Simulation summary

crystal & space group & case & method & result & expt. \\
\hline
BiTeF & P63mc & +2% biaxial strain in the (0001) plane, other dimensions held & PBEsol & lowest q = 0 optical phonon frequency ν$_{opt}$ (minus sign if imaginary) 11.46 cm-1; direction-averaged optical dielectric constant 9.324; directionally averaged long-wavelength refractive index 3.054 & - \\
orthorhombic perovskite potassium niobium oxide & - & - & r2SCAN & lowest q = 0 optical phonon frequency ν$_{opt}$ (minus sign if imaginary) -41.46 cm-1; direction-averaged optical dielectric constant 4.896; directionally averaged long-wavelength refractive index 2.213 & electronic permittivity 4.69, refractive index 2.2 (single crystal, at 633 nm) \\
RhZrHf$_{2}$ & P4/mmm & - & PET-MAD-S 1.6 (machine-learned potential) & lowest q = 0 optical phonon frequency ν$_{opt}$ (minus sign if imaginary) 84.15 cm-1 & - \\
AlIn$_{2}$Ti$_{3}$ & P4/mmm & - & HSE06 & lowest q = 0 optical phonon frequency ν$_{opt}$ (minus sign if imaginary) 82.79 cm-1 & - \\